Experimentally, SiO2 (amorphous) has an ionisation energy of 9.4 eV. With DFT (PBEsol), we obtain for the (10-10) surface of α-quartz SiO2 (P3121) (10.0 Å film) an ionisation energy of 7.97 eV.
Calculations on alpha-zirconium monosilicide(0 0 1) (Pnma, #62) (5.3 Å thick layer) with DFT (PBEsol) yield a ⟨dNN⟩ of 2.553 angstrom, a vertical distance between the film's topmost and bottommost nuclei of 4.170 angstrom and a min. internuclear distance of 2.406 angstrom.
With DFT (PBE), we obtain for monoclinic Na4ZrCO6(1 0 0) (C2, #5) (4.7 Å thick layer) a surface energy γ of 0.52 J/m^2.
With DFT (PBEsol), we obtain for rhombohedral In4NAs3(11-20) (R3m, #160) (10.2 Å thick layer) a conduction band minimum below the vacuum level of 4.42 eV.